Within r²SCAN with half a core hole, a hydroxyl's O at interstitial H (charge +1) in amorphous In-Ga-Zn oxide (In:Ga:Zn = 5:1:6) (remark: such values missed their lab check; a learned potential made the glass; some sites include a lasting rearrangement of the glass) is found to have a chemical shift of the O K-edge NEXAFS onset from the same atom's defect-free value, mean across 16 sites of 2.16 eV, a ΔE_onset (O K-edge XAS, same atom with defect minus without, min over 16 sites) of 1.79 eV, a defect-induced shift of the O K-edge XAS onset for the same atom (highest of 16 sites) of 2.72 eV, an O K-edge NEXAFS onset shift scatter (1σ, N = 16 sites) of 0.30 eV, an O K-edge onset shift relative to the same atom without the defect, averaged over the 8 sites bonded to 2 In and 1 Zn of 2.19 eV and an O K-edge onset shift relative to the same atom without the defect, averaged over the 5 sites bonded to 1 In and 2 Zn of 2.00 eV. Within PBE0-D3(BJ)//ωB97X-D3(BJ), the gas-phase ligand exchange WF6 + AlH(CH3)2 → WHF5 + Al(CH3)2F (remark: not checked against measurements) is found to have a ΔH_rxn at 298 K of -21.7 kJ/mol. Within r2SCAN, a Ga atom (with a share of the trapped electrons; neighbours O at 1.85, 1.92 and 1.96 Å; nearest metal In at 2.76 Å; 1.69 Å from the defect) at an O vacancy (charge 0; the missing O was bonded to 1 In, 1 Ga and 2 Zn; nearest metals Ga at 1.7 Å, In at 1.8 Å, Zn at 2.5 Å, Zn at 2.6 Å and Ga at 3.4 Å) in a-InGaZnO4 obtained at a quenching rate of 270 K ps⁻¹ (remark: not checked against measurements; a learned potential made the glass; with the core hole its sign may differ) is found to have a Ga 1s BE shift (initial state only) vs. mean Ga BE of the defect-free film of 0.16 eV and an initial-state Ga 1s core-level binding energy shift relative to the same atom in the defect-free structure of -0.01 eV. Within scalar-relativistic LDA, an isolated pair of neutral P and Tl atoms (lowest electronic state found, relative to the separate atoms) (remark: not checked against measurements; lacks spin-orbit coupling, which matters here) is found to have a potential energy of interaction with the atoms 1.6 Å apart of 7.795 eV, a potential energy of interaction with the atoms 1.8 Å apart of 1.508 eV, a potential energy of interaction with the atoms 2 Å apart of -0.929 eV, a potential energy of interaction with the atoms 2.2 Å apart of -1.964 eV and a potential energy of interaction with the atoms 2.4 Å apart of -2.311 eV. Within PBE0-D3(BJ)//ωB97X-D3(BJ), the gas-phase dissociative electron attachment e⁻ + InMeBr2 → InMeBr⁻ + Br (remark: not checked against measurements) is found to have a thermochemical reaction threshold ΔE(0 K) of 1.33 eV. Within HSE06, the B_Ga defect in hexagonal GaN (spin state with total moment 1 μB for defect charge +1 and 0 μB for defect charge 0) (remark: from an extrapolated curve; such values missed their lab check) is found to have a relaxation energy in charge state +1, from the equilibrium geometry of charge state 0 of 1.35 eV and a Huang–Rhys factor in charge state +1, starting from the geometry of charge state 0 of 35. dissociative ionization of gaseous AlF3 into AlF2 + F⁺ + 2 e⁻ by electron impact was studied in r²SCAN-D4//ωB97X-D3(BJ) (remark: not checked against measurements), where its thermochemical reaction threshold ΔE(0 K) equals 24.01 eV. Within PBEsol, the band of the antisymmetric Ge-H stretch of GeH3 bonded to Si (2 modes per cell) at the reacting site after the step GeH4(g) → GeH3* + H* (at the two atoms of one dimer (bare Si and bare Si)) on clean Si(001)-(2×1) surface (A_cell = 2.4 nm²) (remark: the product may have lower forms) is found to have an average length of the bonds undergoing the stretching vibration of 1.536 Å. The recoil ejection of H from the surface of Si0.5Ge0.5(100)-(2×1):H surface with one H bonded to each dimer atom (primary knock-on atom H in the topmost position, 1 H–Ge bond to the slab, directed along the normal toward vacuum, 1.22 nm² cell, 0 K) was studied in r²SCAN molecular dynamics (remark: not checked against measurements), where its threshold recoil energy equals 3.24 eV and its ratio of the threshold recoil energy T_th to the fixed-atom removal energy E_rem equals 1.02. Within r²SCAN+rVV10//rev-vdW-DF2, CCCC* on Al-terminated RuAl(100) (remark: the same calculation in rev-vdW-DF2 missed its lab check) is found to have a reaction energy of formation from gaseous CH4 and gaseous H2 of 8.80 eV. diffusion of the Co self-interstitial in bulk CoAl was studied in RPBE (remark: the same calculation in r2SCAN missed its lab check; not relaxed in its magnetic state), where its migration barrier E_m equals 0.43 eV. gaseous ZrH4⁻ (doublet, anion of: zirconium tetrahydride) was studied in ωB97X-D3(BJ), where its zero-point vibrational energy equals 0.493 eV, its min. harmonic vib. freq. equals 412 cm⁻¹ and its largest harmonic wavenumber equals 1516 cm⁻¹. The reaction MoO2Cl2 → MoO2Cl* + Cl* at a full inhibitor layer of trimethoxy(propyl)silane (bound by Si(nPr)(OMe)3 + H* → SiC5H13O2* + CH4O; 2.5 per nm²) on amorphous HfO2 with 6.7 OH per 100 Å² of surface (lateral cell area 1.19 nm², under 10 Pa of gas) was studied in transition-state theory on rev-vdW-DF2//r²SCAN+rVV10 (remark: not checked against measurements; from a constrained structure, not a true saddle; in the adsorbed product the ligand only bridges to the surface; one patch of a glass that a learned potential made; the product can fall back, so it assumes a further step that takes 1 s; the top may be a constrained point on the way into the layer; with estimated vibrations), where its log10 of the net rate per site in s⁻¹ at 250 °C, ignoring competing reactions equals -6.1, its log10 of the net rate per site in s⁻¹ at 400 °C, ignoring competing reactions equals -7.8 and its log10 of the net rate per site in s⁻¹ at 550 °C, ignoring competing reactions equals -8.9. the reaction BH3* + F* → BH2* + HF* on Mo(110) precovered with 7.1 F per nm² (1.12 nm² cell) was studied in RPBE//rev-vdW-DF2 (remark: not checked against measurements; the layer rearranges into a higher form than its reference, and a lower one may exist; an adsorbed state may be short-lived), where its reaction energy for separately adsorbed reactants and products equals 1.01 eV. O interstitial in amorphous In-Zn-O (In:Zn = 1:3) (at a site where it rests at charge 0 as a peroxide ion, with O bonded to Zn at 1.99 Å, In at 2.20 Å, In at 2.52 Å, and O bonded to Zn at 1.95 Å, In at 2.14 Å, Fermi level at the conduction band minimum, against ½O2) was studied in DD-PBE0 (remark: a learned potential made the glass; not checked against measurements, and a related check on crystals missed; a single hole may be bound too weakly; one site in one model), where its energy required to form the defect in charge state -1 equals 0.40 eV. Within PBEsol, monoclinic P21/c HfO2 with 6.25% cation-site Y doping and 1.56% of O sites vacant for charge compensation (epitaxially strained to the (001) plane of the polar phase at -3% biaxial strain, in its own lowest-energy orientation, single Hf30Y2O63 SQS) (remark: not checked against measurements) is found to have a mean static dielectric constant at fixed strain of 17.1, a clamped out-of-plane static dielectric constant with the long axis normal to the film and the 2-fold axis in-plane of 15.0, a mean electronic dielectric constant of 4.95, a lowest principal static κ at fixed strain of 14.6, an intermediate principal clamped static permittivity ε^S of 17.7 and a largest eigenvalue of the static dielectric tensor at fixed strain of 18.8.